With harmonic transition-state theory on RPBE//rev-vdW-DF2, we obtain for MoO₂I₂* + BH₂* → MoO₂I* + BH₂I* on Mo(111) (remark: a bond is so stretched that an adsorbate may be little more than its pieces; the path's real top is probably higher; only an estimate, as no saddle converged) a 200 °C forward rate constant per site at unit coverages, log10(k/s⁻¹) of -20.4, a 300 °C forward rate constant per site at unit coverages, log10(k/s⁻¹) of -14.2 and a 400 °C forward rate constant per site at unit coverages, log10(k/s⁻¹) of -9.8. With harmonic transition-state theory on r2SCAN+rVV10//rev-vdW-DF2, we obtain for the reaction SiFN(CH3)2* → SiN(CH3)2* + F* on Co/Si-terminated CoSi2(110) (remark: the same calculation in rev-vdW-DF2 missed its lab check on barriers; the surface itself rearranges) a log10(kf/s⁻¹) at 200 °C of 6.8, a log10(kf/s⁻¹) at 300 °C of 8.2 and a log10(kf/s⁻¹) at 400 °C of 9.2. With harmonic transition-state theory on optB88-vdW//rev-vdW-DF2, we obtain for the reaction (CH3)2NNH2* → CH3N(CH2)NH2* + H* on Ir(111) precovered with 7.8 CO per nm² (1.03 nm² cell) (remark: the same calculation in rev-vdW-DF2 missed its lab check on clean surfaces' barriers; the layer rearranges into a higher form than its reference, and a lower one may exist; may be too fast, as any rise to the separated fragments isn't counted) a log10(kf/s⁻¹) at 200 °C of 1.0, a log10(kf/s⁻¹) at 300 °C of 3.1 and a log10(kf/s⁻¹) at 400 °C of 4.5. With harmonic transition-state theory on r2SCAN+rVV10//rev-vdW-DF2, we obtain for the reaction Ru(EtCp)2* → Ru(EtCp)* + (EtCp)* on Al-terminated RuAl(100) precovered with 2.5 CH3 per nm² (supercell area of 1.61 nm²) (remark: the same calculation in rev-vdW-DF2 missed its lab check on clean surfaces' barriers; the saddle has no imaginary mode on a rigid slab; DFT didn't follow the whole path; may be too fast, as any rise to the separated fragments isn't counted) a log10(kf/s⁻¹) at 200 °C of -13.4, a log10(kf/s⁻¹) at 300 °C of -8.9, a log10(kf/s⁻¹) at 400 °C of -5.8 and a log10(reaction probability per collision from the gas) at 300 °C, site blocking by the layer ignored of -16.9. Calculations on the reaction Ru(C2H5)Cp(CO)2* → Ru(C2H5)(CO)2* + (Cp)* on Ru(10-15) precovered with 8.9 NH per nm² (supercell area of 1.69 nm²) with harmonic transition-state theory on r2SCAN+rVV10//rev-vdW-DF2 (remark: the same calculation in rev-vdW-DF2 missed its lab check on clean surfaces' barriers; the barrier may be too high, as the path starts above the reactants' lowest state; only an estimate, as no saddle converged; may be too fast, as any rise to the separated fragments isn't counted) yield a log10(kf/s⁻¹) at 200 °C of -14.1, a log10(kf/s⁻¹) at 300 °C of -8.9, a log10(kf/s⁻¹) at 400 °C of -5.2 and a log10(reaction probability per collision from the gas) at 300 °C, site blocking by the layer ignored of -11.1. With harmonic transition-state theory on optB88-vdW//rev-vdW-DF2, we obtain for the reaction Rh(acac)(cod)* → Rh(acac)* + cod* on Rh(111) precovered with 5.1 H per nm² (1.57 nm² cell, acac: acetylacetonate, cod: 1,5-cyclooctadiene) (remark: the same calculation in rev-vdW-DF2 missed its lab check on clean surfaces' barriers; only an estimate, as no saddle converged; may be too fast, as any rise to the separated fragments isn't counted) a log10(kf/s⁻¹) at 200 °C of -3.1, a log10(kf/s⁻¹) at 300 °C of 0.2 and a log10(kf/s⁻¹) at 400 °C of 2.5. With harmonic transition-state theory on r2SCAN+rVV10//rev-vdW-DF2, we obtain for Cu(dmap)2* → Cu(CH₃N(CH₃)CH₂CH(CH₂)O)(dmap)* + H*, θ-CuAl₂(001) (Al-terminated), 2.7 C₂H₅ nm⁻² precoverage (1.83 nm² cell, dmap: 1-dimethylamino-2-propoxide) (remark: the same calculation in rev-vdW-DF2 missed its lab check on clean surfaces' barriers; the surface itself rearranges; an adsorbed state may be short-lived; may be too fast, as any rise to the separated fragments isn't counted) a log10(kf/s⁻¹) at 200 °C of -1.8, a log10(kf/s⁻¹) at 300 °C of 0.8 and a log10(kf/s⁻¹) at 400 °C of 2.6. With harmonic transition-state theory on optB88-vdW//rev-vdW-DF2, we obtain for the step in which adsorbed Al(CH₃)₂ and adsorbed NiCl₂ react to give adsorbed Al(CH₃)₂Cl and adsorbed NiCl on Al-terminated Ni₂Al₃(101̄1) (remark: the same calculation in rev-vdW-DF2 missed its lab check on barriers; the saddle is only one stage's, and another may be higher; DFT didn't follow the whole path) a 200 °C forward rate constant per site at unit coverages, log10(k/s⁻¹) of 11.0, a 300 °C forward rate constant per site at unit coverages, log10(k/s⁻¹) of 11.1, a 400 °C forward rate constant per site at unit coverages, log10(k/s⁻¹) of 11.2 and a common logarithm of the rate constant of the back reaction in s⁻¹ per site, at 300 °C and unit coverages of 9.5. Calculations on the reaction MoH2Cp2* → MoH2(cyclo[CCHCHCHCH])(Cp)* + H* on Si-terminated tetragonal MoSi2(112) precovered with 19.4 Mo per nm² (1.65 nm² cell) with harmonic transition-state theory on r2SCAN+rVV10//rev-vdW-DF2 (remark: the same calculation in rev-vdW-DF2 missed its lab check on clean surfaces' barriers; an adsorbate's ring lies on the surface, and has nearly left its metal; an adsorbed state may be short-lived; may be too fast, as any rise to the separated fragments isn't counted) yield a log10(kf/s⁻¹) at 200 °C of 9.5, a log10(kf/s⁻¹) at 300 °C of 10.1 and a log10(kf/s⁻¹) at 400 °C of 10.4.